{"formula": "α-cristobalite SiO₂(101) slab bearing 4.9 single silanols (≡Si-OH) per square nanometer of surface", "case": "band of the C-C stretch of CH2 bonded to C and N (2 modes per cell) at the reacting site after the step O-H* + SiMe3(NC4H8) → O-SiMe2(NC4H8)* + CH4, in-plane cell area of 1.6 nm²", "xc": "rev-vdW-DF2", "remark": "the product may have lower forms", "mean bond length ⟨r⟩ of the stretching bonds [Å]": 1.539}